crystal	case	theory	remark	result
Cl-covered Si(001)-2×1, strained by −1.5% in its plane	reaction H2(g) + Cl* → H* + HCl(g) (exchange with a surface group; the two bonds swap partners) at a surface Si atom, 2.29 nm² cell	transition-state theory on ωB97M-V//r²SCAN+rVV10	not checked against measurements	log10 of the rate of crossing the barrier in s⁻¹ (from the gas at 1 Torr, per free site, 400 °C) -11.8; log10 of the rate of crossing the barrier in s⁻¹ (from the gas at 1 Torr, per free site, 600 °C) -8.1; log10 of the rate of crossing the barrier in s⁻¹ (from the gas at 1 Torr, per free site, 800 °C) -5.8; log10 of the rate of crossing the barrier in s⁻¹ (from the gas at 1 Torr, per free site, 1000 °C) -4.2
OH-terminated α-quartz SiO2(0001) (9.7 geminal silanols/nm²)	etch step (*O)2SiF(OH) + H2O(g) → (*O)SiF(OH)2 + *OH (H2O breaking the Si-O back bond), 1.44 nm² slab cell	transition-state theory on HSE06-D3(BJ)//r²SCAN+rVV10	r2SCAN+rVV10 missed its lab check on barriers; a higher saddle may lie on the way	log10 of the rate of crossing the barrier in s⁻¹ (from the gas at 1 Torr, per free site, 25 °C) -16.8; log10 of the rate of crossing the barrier in s⁻¹ (from the gas at 1 Torr, per free site, 250 °C) -8.8; log10 of the rate of crossing the barrier in s⁻¹ (from the gas at 1 Torr, per free site, 600 °C) -4.4; log10 of the rate constant of crossing the barrier in s⁻¹ (from the adsorbed state, 25 °C) -14.2; log10 of the rate constant of crossing the barrier in s⁻¹ (from the adsorbed state, 250 °C) -3.1; log10 of the rate constant of crossing the barrier in s⁻¹ (from the adsorbed state, 600 °C) 2.8
adsorbate-free Si(001)-(2×1)	reaction SiH3CH3(g) → SiH2CH3* + H* (dissociative adsorption; SiH2CH3 goes to the Ge atom and H to the Si atom) at neighbouring atoms of two dimers in one row (bare Si and bare Ge), in-plane supercell area 2.36 nm²	transition-state theory on r²SCAN+rVV10	this method missed its lab check on barriers; a state with two lone dangling bonds may have a lower, spin-polarized form	log10 of the rate of crossing the barrier in s⁻¹ (from the gas at 1 Torr, per free site, 400 °C) 1.7; log10 of the rate of crossing the barrier in s⁻¹ (from the gas at 1 Torr, per free site, 600 °C) 1.8; log10 of the rate of crossing the barrier in s⁻¹ (from the gas at 1 Torr, per free site, 800 °C) 1.9; log10 of the rate of crossing the barrier in s⁻¹ (from the gas at 1 Torr, per free site, 1000 °C) 2.0; log10 of the rate constant of crossing the barrier in s⁻¹ (from the adsorbed state, 400 °C) 8.3; log10 of the rate constant of crossing the barrier in s⁻¹ (from the adsorbed state, 600 °C) 9.2
Ge(110), with one H on each top Ge atom	etch step (*Ge)(*GeH)2GeH + HBr(g) → (*Ge)(*GeH)2GeBr + H2(g) (HBr replacing H), 1.36 nm² cell	transition-state theory on HSE06-D3(BJ)//r²SCAN+rVV10 with a ωB97M-V cluster correction	r2SCAN+rVV10 missed its lab check on barriers	log10 of the rate of crossing the barrier in s⁻¹ (from the gas at 1 Torr, per free site, 25 °C) -16.7; log10 of the rate of crossing the barrier in s⁻¹ (from the gas at 1 Torr, per free site, 250 °C) -8.1; log10 of the rate of crossing the barrier in s⁻¹ (from the gas at 1 Torr, per free site, 600 °C) -3.3; log10 of the rate constant of crossing the barrier in s⁻¹ (from the adsorbed state, 25 °C) -9.5